DFT results

| Crystal | Symmetry | Functional | V/N [Å³ per atom] |
|---|---|---|---|
| AgScTe2 | P-4m2 | mBEEF | 34.3 |